ωB97M-V with measured sublimation enthalpies predicts that the reaction Rh(EtCp)(cod)(g) + 9/2 CH3OH(g) → Rh(s) + 15/2 C2H4(g) + 9/2 HCHO(g) (cod: 1,5-cyclooctadiene) (remark: this method missed its lab check) has a reaction enthalpy ΔH at T = 298 K of 6.61 eV.
DFT-PBEsol predicts that the band of the C-C stretch of CH bonded to two C and Hf (the higher in wavenumber of 2 such; 2 modes per cell) at the reacting site before the step O-Hf(C5H5)(NMe2)(OH)* + H2O → O-Hf(C5H5)(OH)2* + HNMe2 (earlier: HfCp(NMe2)3 binds at O-H and loses NMe2 as HNMe2, then H2O replaces the grafted group's NMe2 with OH, releasing HNMe2) on hydroxylated (101) face of α-cristobalite SiO2 with 4.9 OH nm⁻² present as single silanols (1.6 nm² supercell) (remark: not checked against measurements) has an infrared intensity I⊥ (per cell, field perpendicular to the surface plane) of 0.0 km/mol.
DFT-HSE06 predicts that the Sc_Hf–F_O center in ordered Hf0.5Zr0.5O2 in Pc (polar orthorhombic phase, Hf and Zr in alternate (001) planes, charge -1, spin 1/2, on the O site with 2 Hf and 1 Zr at a mean 2.11 Å, about C1 symmetry, nucleus: O with 2 Hf at 2.03 to 2.16 Å and 1 Zr at 2.12 Å, 3.51 Å from the atom with the most spin) has an a_iso(¹⁷O) of -22.2 MHz, an anisotropic ¹⁷O hyperfine coupling constant b (A∥ = a + 2b) of -3.40 MHz, a ¹⁷O CQ of 1.75 MHz, a quadrupole asymmetry parameter of 0.47, a Voronoi spin population of the atom of 0.052 electrons and a s contribution to the site's PAW-sphere spin magnetisation of 0.002 electrons.
PBEsol on HSE06 geometries gives the In_Si–Au_Si center in diamond cubic Si in Fd-3m (charge 0, spin 1, about C3v symmetry, nucleus: In with 3 Si at 2.54 Å and 1 Au at 2.75 Å, part of the defect, 2.75 Å from the atom with the most spin) (remark: the ground state is unsure; the isotropic part lacks core polarization) a ¹¹⁵In isotropic hyperfine constant of -34.2 MHz and a ¹¹⁵In anisotropic HF coupling A_aniso (A∥ = A_iso + 2A_aniso) of -5.01 MHz.